Calculated properties

cubic perovskite AgO3Ta, on the lattice of KTaO3 / PBEsol / single-crystal elastic constant C44: 58.41 GPa / ν_H: 0.307 / v_L (polycrystal): 5.960 km s⁻¹ / shear sound speed (polycrystalline): 3.147 km s⁻¹ / Debye characteristic temperature from elastic data: 449.4 K
cubic RhSn2 (space group No. 225) / HSE06 / single-crystal elastic constant C44: 32.61 GPa / ν_H: 0.364 / v_L (polycrystal): 4.273 km s⁻¹ / shear sound speed (polycrystalline): 1.976 km s⁻¹ / Debye characteristic temperature from elastic data: 239.9 K
cubic GaNiPdTi (space group No. 216) / vdW-DF3-opt1 / single-crystal elastic constant C44: 67.01 GPa / ν_H: 0.428
tetragonal Al2Cu2Fe (space group No. 139) / MACE-MPA-0 (machine-learned potential) / single-crystal elastic constant C44: 115.4 GPa / ν_H: 0.286 / v_L (polycrystal): 6.299 km s⁻¹ / shear sound speed (polycrystalline): 3.451 km s⁻¹ / Debye characteristic temperature from elastic data: 496.9 K
trigonal AgO6RuTa (space group No. 149) / MACE-MPA-0 (machine-learned potential) / single-crystal elastic constant C44: 9.57 GPa / ν_H: 0.354 / v_L (polycrystal): 3.749 km s⁻¹ / shear sound speed (polycrystalline): 1.782 km s⁻¹ / Debye characteristic temperature from elastic data: 254.1 K
rhombohedral ClCsF6 (space group No. 148) / PET-MAD-S 1.6+D3(BJ) (machine-learned potential) / single-crystal elastic constant C44: 2.49 GPa / ν_H: 0.331
Nb10Sn7 (space group P-31m), on the lattice of Nb10Pb7 / PET-OMat-S (machine-learned potential) / single-crystal elastic constant C44: 43.87 GPa / ν_H: 0.294 / v_L (polycrystal): 3.979 km s⁻¹ / shear sound speed (polycrystalline): 2.151 km s⁻¹ / Debye characteristic temperature from elastic data: 256.1 K
trigonal CoCuIrNi (space group No. 156) / SevenNet-l3i5 (machine-learned potential) / single-crystal elastic constant C44: 43.89 GPa / ν_H: 0.365 / v_L (polycrystal): 4.698 km s⁻¹ / shear sound speed (polycrystalline): 2.163 km s⁻¹ / Debye characteristic temperature from elastic data: 314.6 K